NaSbO<sub>3</sub> (Cmcm) by HSE03 -> computed band-gap energy 2.27 eV; vs lab value: NaSbO3 (ilmenite, R-3): band gap = 3.6 eV
NbMoS<sub>4</sub> (P-6m2), uniaxial strain ε = +0.5% along [1-100] by PBE+D3(BJ) -> computed band-gap energy 0.00 eV